Calculations on Mn2FeO3 (I-4m2) (temperature: 300) with self-consistent phonons (a learned potential corrected by r2SCAN+U, on DFT's structure as the potential relaxed it when warm) yield a lowest static phonon frequency in the supercell at 300 K (SCPH, potential corrected to r2SCAN+U) of 49 1/cm, a static frequency ω of the lowest-lying zone-boundary phonon that doubles the unit cell, calculated by SCPH at 300 K with a potential corrected to the r2SCAN+U level of 74 1/cm, a static frequency of the lowest Γ-point optical phonon at 300 K (SCPH, r2SCAN+U-corrected potential) of 129 1/cm, a static phonon frequency ω of the lowest-lying q = 0 optical mode, if polar, calculated by SCPH at 300 K with a potential corrected to the r2SCAN+U level of 129 1/cm, an anharmonicity score at 300 K from SCPH using a potential corrected to the r2SCAN+U level of 0.35 and a vibrational free energy F_vib at 300 K from SCPH with an r2SCAN+U-corrected potential of 22.8 meV/atom.